Simulation summary

When Pt$_2$Lu$_2$O$_7$ [Fd$\bar{3}$m, No. 227] is calculated with r²SCAN, the atomic volume is 12 Å³/atom.
When GdNaSi$_2$N$_4$ [Pca2$_1$, No. 29] is calculated with HSE, the atomic volume is 12 Å³/atom.
When Ag$_3$SbSe$_4$ [I$\bar{4}$2m, No. 121] is calculated with r2SCAN+rVV10, the atomic volume is 27 Å³/atom.
When TiTaO$_7$P [Pc, No. 7] is calculated with r²SCAN, the atomic volume is 11 Å³/atom.
When Ta$_3$RhBa$_3$Rb$_2$O$_{13}$ [Cmcm, No. 63] is calculated with r2SCAN+rVV10, the atomic volume is 14 Å³/atom.
When NiSrLi [P$\bar{6}$2m, No. 189] is calculated with r²SCAN, the atomic volume is 23 Å³/atom.
We ran r²SCAN on Be$_2$RuTi [Fm$\bar{3}$m, No. 225] and found that its atomic volume is 11 Å³/atom.
We ran r²SCAN on Zr8O3N [C2/m] and found that its atomic volume is 16 Å³/atom.